Simulation summary

According to r2SCAN on PBEsol geometries, amorphous Ru60Ta15C25 (melt-quenched) (remark: some light atoms bonded to each other; a learned potential made the glass) has a density of states at the Fermi level of 0.67 states/(eV atom).
At the r²SCAN level, an O atom (bonded to 4 In; 2.47 Å from the defect) at interstitial H (charge +1; as a hydroxyl; nearest metals In at 2.5 Å, In at 2.6 Å, In at 2.6 Å, In at 2.8 Å and In at 3.1 Å) in amorphous In-Ga-Zn oxide (In:Ga:Zn = 10:1:1) (remark: such values missed their lab check; a learned potential made the glass; includes a lasting rearrangement of the glass) shows a quadrupole coupling C_Q of ¹⁷O of 3.44 MHz and a field-gradient asymmetry η of 0.80.
At the HSE06 ΔSCF on r2SCAN geometries level, an O atom (neighbours Ga at 1.83 Å (which has 4 O), Ga at 1.93 Å (5 O), Ga at 1.97 Å (4 O); 3.03 Å from the defect) at an O vacancy (charge 0; the missing O was bonded to 3 Ga; nearest metals Ga at 1.4 Å, Ga at 1.7 Å, Ga at 2.3 Å, Ga at 3.3 Å and Ga at 3.4 Å) in Ga<sub>2</sub>O<sub>3</sub> in the amorphous phase (remark: not checked against measurements; a learned potential made the glass; includes a lasting rearrangement of the glass) shows a core-level O 1s binding-energy shift (relative to its element's mean in the defect-free film) of -0.56 eV.
According to HSE, Ga on Mg's site next to Na on Mg's site in MgO (space group Fm-3m) (charge -1, spin 1/2, about C2v symmetry, nucleus: Mg with 6 O at 2.03 to 2.12 Å, 4.31 Å from the atom with the most spin, mean of 2 alike) (remark: this charge is never the stable one; the isotropic part lacks core polarization) has an isotropic ²⁵Mg hyperfine coupling a of -7.29 MHz and an axial ²⁵Mg hyperfine coupling b (A∥ = a + 2b) of -0.33 MHz.
At the GGA-PBEsol level, the band of the bend of CH bonded to two C, Pt and Ru (the highest in wavenumber of 8 such; one mode per cell) at the reacting site after the step Pt(MeCp)Me3 → C9H15Pt* + H* (Pt(MeCp)Me3 dissociates at a C-H bond of the ring's methyl) on bare Ru(0001) (1.0 nm² cell) (remark: not checked against measurements; the product may have lower forms) shows an infrared intensity (per cell, field normal to the surface) of 1.5 km/mol.
At the r2SCAN+rVV10 on rescaled rev-vdW-DF2 geometries level, an interstitial F atom beneath the Al<sub>3</sub>Ti(110) surface with Al termination (F coverage 5.7 atoms/nm² (4 per cell), most weakly bound atom at its most stable site 2.15–5 Å below the surface, the rest staying adsorbed) (remark: the same calculation in rev-vdW-DF2 missed its lab check on pure metals) shows an energy relative to F on the surface of 2.70 eV.
At the optB88-vdW//rev-vdW-DF2 level, the reaction NbH3Cp2(g) + 4 SiH3Cl(g) → NbSi2(s) + 2 CpH(g) + 2 SiH2Cl2(g) + 9/2 H2(g) (remark: this method missed its lab check, putting depositions too far uphill) shows an electronic reaction energy of -0.59 eV, a reaction free energy with each gas at 1 bar (200 °C) of -2.62 eV, a reaction free energy with each gas at 1 bar (300 °C) of -3.04 eV and a reaction free energy with each gas at 1 bar (400 °C) of -3.45 eV.
At the DD-r2SCAN level, Au<sub>Zr</sub> in monoclinic zirconia (space group P2<sub>1</sub>/c) (net magnetization 1 μB (q = 0), 0 μB (q = -1)) (remark: one charge is never the lowest (negative U); such barriers missed their lab check, and real ones can be far lower) shows a classical capture barrier from the configuration-coordinate curves (electron capture at charge 0) of 1.59 eV and a Marcus capture barrier (electron capture at charge 0) of 1.68 eV.
At the r²SCAN level, an O atom (bonded to 3 Ga; 3.26 Å from the defect) at an O vacancy (charge 0; the missing O was bonded to 3 Ga; nearest metals Ga at 1.5 Å, Ga at 1.6 Å, Ga at 2.1 Å, Ga at 3.3 Å and Ga at 3.4 Å) in amorphous In-Ga mixed oxide with a molar In-to-Ga ratio of 1:5 (remark: such values missed their lab check; a learned potential made the glass) shows a quadrupole coupling C_Q of ¹⁷O of 5.05 MHz and a field-gradient asymmetry η of 0.30.
At the r2SCAN+rVV10 level, the band of the Hf-N stretch of NH bonded to C and Hf (mixed with the skeletal bend at C bonded to two C and N; skeletal bend at Hf bonded to N and six O; the lower in wavenumber of 2 such; one mode per cell) at the reacting site after the step OH* + aniline → NHPh* + H2O on hydroxylated monoclinic HfO<sub>2</sub>(-111) slab carrying 2.3 bridging and 2.3 terminal OH groups per square nanometer (slab model with a cell area of 1.3 nm²) (remark: such values missed their lab check in r2SCAN+rVV10; the product may have lower forms; less sure, as it couples to atoms that were held) shows a harmonic wavenumber of 364 cm-1 and a harmonic wavenumber with D in place of H of 350 cm-1.
At the GGA-PBEsol level, InAs (space group F-43m) (in shear on (001) along [110], other stresses relaxed) (remark: the same calculation in r2SCAN missed its lab check) shows an ideal shear strength (first peak of the true stress) of 6.89 GPa.
At the PBE0-D3(BJ)//ωB97X-D3(BJ) level, the gas-phase ligand exchange SiH3N(CH3)2 + Si(CH3)3(N(CH3)2) → SiH2(N(CH3)2)2 + SiH(CH3)3 (remark: not checked against measurements) shows a reaction enthalpy at 298 K of -14.8 kJ/mol.
At the PBEsol on HSE06 geometries level, Au<sub>In</sub> in bixbyite indium oxide (space group Ia-3) (charge +1, spin 1/2, on the In site with 6 O at a mean 2.18 Å, about Ci symmetry, nucleus: In with 6 O at 2.12 to 2.28 Å, 3.38 Å from the atom with the most spin, mean of 2 alike) (remark: this charge is never the stable one) shows a quadrupole coupling eQVzz/h of ¹¹⁵In of 172 MHz and a net spin on the atom (in its Voronoi cell) of -0.001 electrons.
At the rev-vdW-DF2 level, the band of the O-H stretch of hydrogen-bonded OH bonded to Si (mixed with the O-H stretch of weakly hydrogen-bonded OH bonded to Hf and Si; the higher in wavenumber of 2 such; one mode per cell) at the reacting site after the step O-HfCl3* + glycol → O-HfCl2(OCH2CH2OH)* + HCl (earlier: HfCl4 binds at O-H and loses Cl as HCl) on α-cristobalite SiO<sub>2</sub>(101) surface with 4.9 single silanol groups per nm² (slab model with a cell area of 1.6 nm²) (remark: not checked against measurements; the product may have lower forms) shows an infrared intensity (per cell, field normal to the surface) of 190 km/mol.
At the HSE06 on r2SCAN geometries level, an O atom (bonded to 2 Ga and 1 Zn; 3.10 Å from the defect) at an O vacancy (charge 0; the missing O was bonded to 2 Ga and 1 Zn; nearest metals Ga at 1.7 Å, Zn at 1.9 Å, Ga at 2.9 Å, Ga at 3.0 Å and Ga at 3.6 Å) in amorphous Ga-Zn mixed oxide with a molar Ga-to-Zn ratio of 1:1 (remark: such values missed their lab check; a learned potential made the glass; includes a lasting rearrangement of the glass) shows a quadrupole coupling C_Q of ¹⁷O of 5.81 MHz.
At the HSE level, V_Si near the Si<sub>3</sub>N<sub>4</sub>/Si(001) interface (9.3 Å into the Si from interface 1, at a site bonded to 4 Si) (remark: one site in one model; a nearby site is lower; a lower state of another sort isn't counted; the defect moves or rebonds away from this site; this method missed its lab check) shows a transition level above valence band of Si (0/-1) of 0.58 eV, a transition level below conduction band of Si (0/-1) of 0.54 eV, a transition level above valence band of amorphous Si3N4 (0/-1) of 2.16 eV and a transition level below conduction band of amorphous Si3N4 (0/-1) of 2.29 eV.